Simulation summary

- full-Heusler GaCo2Fe, Au replacing Fe, on 1 of 8 sublattice sites: r²SCAN (remark: doubtful: it includes the strain energy of another functional's geometry) substitution energy 1.80 eV
- SbSe2 in P-3m1, #164, free-standing 2D crystal, N = 3 layers: r2SCAN+rVV10 density of states within about 0.2 eV of the Fermi level 0.549 states/eV per atom
- Zr2Sn in I4/mmm, neutral Sn vacancy, 27-atom cell: LDA (remark: doubtful: the average over energy may be far from the value at the Fermi level itself, and can even change the other way) density of states within about 0.4 eV of the Fermi level 0.876 states/eV per atom
- TiSc5As6 in C2/m, #12, (010) facet, 11.4 Å slab: HSE density of states within about 0.2 eV of the Fermi level 0.236 states/eV per atom